Simulation summary

[PBEsol] ordered Sn0.25Si0.75C (#38), -1.6% strain applied along the [100] axis (remark: without LO-TO splitting): maximum zone-center phonon frequency (no LO-TO splitting) = 837 cm^-1
[SCAN] trigonal elemental selenium (#152) (remark: without LO-TO splitting): maximum zone-center phonon frequency (no LO-TO splitting) = 239 cm^-1; vs lab value: highest zone-centre phonon = 237 cm⁻¹ (trigonal, A1 Raman)